Simulation summary

Crystal  System  Functional  Remark  Result
monoclinic zirconia  (Cl$_{O}$–O$_{i}$) defect complex, charge -2, spin 1/2, on the O site with 3 Zr at a mean 2.09 Å, about C1 symmetry, nucleus: Zr with 7 O at 2.05 to 2.21 Å, 3.38 Å from the atom with the most spin  DD-PBE0 on HSE06 geometries  hardly checked against measurements for such a metal; much of the isotropic part may be the PAW potential's error; the isotropic part is numerically unsure by about 3 MHz; the orbital term is left out, and may be large; the isotropic part lacks core polarization  isotropic ⁹¹Zr hyperfine coupling a -5.84 MHz
rutile (titanium dioxide)  Ag$_{Ti}$, charge -2, spin 1/2, about C2h symmetry, nucleus: O with 2 Ti at 1.87 to 1.92 Å and 1 Ag at 2.10 Å, 2.1 Å from the atom with the most spin, mean of 2 alike  hybrid DFT (HSE06)  -  isotropic ¹⁷O hyperfine coupling a -55.3 MHz; axial ¹⁷O hyperfine coupling b (A∥ = a + 2b) -21.6 MHz; quadrupole coupling eQVzz/h of ¹⁷O -3.58 MHz; field-gradient asymmetry η 0.76; net spin on the atom (in its Voronoi cell) 0.132 electrons; net s spin on the atom (in its PAW sphere) 0.007 electrons
third transition state in the aqueous cleavage of the Si-O bond of SiF3-OAl(OH)2(H2O) (a cluster model of a silicate of Al) by F⁻  3 further explicit waters, etchant at 1 mol/L, associative path; at this point: Si-O forms  ωB97M-V/SMD//B3LYP-D4  -  Si-O Wiberg bond order (bond to the leaving group) 0.57; intrinsic atomic orbital charge on the central Si 2.06 e; intrinsic atomic orbital charge on the leaving O -0.88 e; Si-O Wiberg bond order (forming bond) 0.05
zinc-blende gallium arsenide  (Ga$_{As}$–Ga$_{As}$) defect complex, charge -1, spin 1/2, about C1 symmetry, nucleus: As with 4 Ga at 2.45 to 2.49 Å, 4.14 Å from the atom with the most spin  PBEsol on HSE06 geometries  sensitive to the k-mesh; the sign means little, as η is near 1  quadrupole coupling eQVzz/h of ⁷⁵As -18.1 MHz